We ran LDA on tetragonal ZnAl5S8 in I-4m2 and found that its near-Fermi-level density of states (DOS, window half-width ≈ 0.4 eV) is 0.171 states/eV per atom.
We ran HSE12s on a substitutional lead impurity at the tin site (next to 3 Ge and 1 Sn) in triclinic Sn5SiGe6 in P1 (1 in 10) and found that its near-Fermi-level density of states (DOS, window half-width ≈ 0.4 eV) is 0.057 states/eV per atom.
We ran HSE06 on a substitutional oxygen impurity at the nitrogen site in rhombohedral Ba4N2F in R-3m (1 in 8) and found that its near-Fermi-level density of states (DOS, window half-width ≈ 0.4 eV) is 0.251 states/eV per atom.
We ran r2SCAN on a substitutional arsenic impurity at the antimony site in hexagonal Sc2SbSe in P-6m2 (1 in 12) and found that its near-Fermi-level density of states (DOS, window half-width ≈ 0.4 eV) is 0.469 states/eV per atom.
When Zr substituting for Ti in Ti2WNi in Fm-3m (1 in 16) is calculated with SOGGA, the near-Fermi-level density of states (DOS, window half-width ≈ 0.4 eV) is 0.731 states/eV per atom.
When a substitutional rhodium impurity at the cobalt site in hexagonal CaCo2In9 in P6/mmm (1 in 6) is calculated with PBEsol, the near-Fermi-level density of states (DOS, window half-width ≈ 0.4 eV) is 0.358 states/eV per atom.
We ran N12 on PtPb3Bi in P42/mnm and found that its near-Fermi-level density of states (DOS, window half-width ≈ 0.4 eV) is 0.447 states/eV per atom.
We ran v2-sregTM on triclinic Sr2CaPt6PdB2 in P-1 and found that its near-Fermi-level density of states (DOS, window half-width ≈ 0.4 eV) is 0.243 states/eV per atom.
When a substitutional tellurium impurity at the sulfur site in monoclinic ZrPS in C2/m (1 in 10) is calculated with LAK, the near-Fermi-level density of states (DOS, window half-width ≈ 0.4 eV) is 0.167 states/eV per atom.
When Hf substituting for Sc (8-fold site) in Sc5Si3 in P63/mcm (1 in 30) is calculated with PBEsol, the near-Fermi-level density of states (DOS, window half-width ≈ 0.4 eV) is 0.709 states/eV per atom.
When tetragonal Mg4Au5Al in P4/mmm is calculated with BEEF-vdW (remark: doubtful), the near-Fermi-level density of states (DOS, window half-width ≈ 0.4 eV) is 0.250 states/eV per atom.
When a neutral Pd vacancy in Ca2RhPdN in P4/mmm (40-atom cell) is calculated with r²SCAN+SOC (remark: doubtful: the average over energy may be far from the value at the Fermi level itself, and can even change the other way), the near-Fermi-level density of states (DOS, window half-width ≈ 0.4 eV) is 0.402 states/eV per atom.
We ran PBEsol on orthorhombic La2Zn3Ge in Pmm2 and found that its near-Fermi-level density of states (DOS, window half-width ≈ 0.4 eV) is 0.835 states/eV per atom.
We ran r2SCAN on a neutral lead-site vacancy in tetragonal Zr6Pb2O in P4/mnc (36-atom cell) and found that its near-Fermi-level density of states (DOS, window half-width ≈ 0.4 eV) is 0.780 states/eV per atom.
When Nb2W3Si3C8 in P3m1 is calculated with HISS+SOC, the near-Fermi-level density of states (DOS, window half-width ≈ 0.4 eV) is 0.313 states/eV per atom.
We ran rev-vdW-DF2 on rhombohedral ordered W1.5Mo1.5Al in R32 and found that its near-Fermi-level density of states (DOS, window half-width ≈ 0.4 eV) is 0.409 states/eV per atom.
When a neutral Fe vacancy in Ba3LaFe2O9 in P-3m1 (30-atom cell) is calculated with HSE06, the near-Fermi-level density of states (DOS, window half-width ≈ 0.4 eV) is 0.052 states/eV per atom, the spin polarization near the Fermi level is -97.65 %, the total magnetic moment per cell is 12 μB and the largest atomic spin magnetic moment is 2.893 μB.
We ran SCAN on a substitutional nickel impurity at the germanium site (site 1 of 2) in tetragonal Y8Ge5Te in I-4 (1 in 10) and found that its near-Fermi-level density of states (DOS, window half-width ≈ 0.4 eV) is 0.570 states/eV per atom.
We ran LAK on a substitutional vanadium impurity at the tin site in cubic Ti3Sn in Pm-3m (1 in 8) and found that its near-Fermi-level density of states (DOS, window half-width ≈ 0.4 eV) is 1.209 states/eV per atom.
We ran PBEsol on a neutral zinc-site vacancy (12-fold site) in hexagonal LaPt4Zn6 in P-6m2 (33-atom cell) and found that its near-Fermi-level density of states (DOS, window half-width ≈ 0.4 eV) is 0.369 states/eV per atom.
We ran PBEsol on tetragonal Ti5MoSi4 in P4/m and found that its near-Fermi-level density of states (DOS, window half-width ≈ 0.4 eV) is 0.549 states/eV per atom.
When a substitutional zinc impurity at the silicon site (next to 6 Hf and 2 Si) in monoclinic HfSi2 in C2/c (1 in 20) is calculated with r2SCAN, the near-Fermi-level density of states (DOS, window half-width ≈ 0.4 eV) is 0.196 states/eV per atom.
We ran PBEsol on a substitutional fluorine impurity at the oxygen site in trigonal Zr6NO in P-31c (1 in 4) and found that its near-Fermi-level density of states (DOS, window half-width ≈ 0.4 eV) is 0.707 states/eV per atom.
We ran HSEsol on O substituting for N (next to 6 Ti) in ScTiSnN in P-3m1 (1 in 8) and found that its near-Fermi-level density of states (DOS, window half-width ≈ 0.4 eV) is 0.367 states/eV per atom.